Simulation summary

Calculations on the (110) surface of TlInF3 [C2/m] (4.2 Å film) with HSEsol yield a calculated direct band gap of 4.305 eV.
Calculations on ThNa2As2(10-11) [P-3m1, no. 164] (film thickness 13.7 Å) with hybrid DFT (HSE06) yield a calculated direct band gap of 0.622 eV.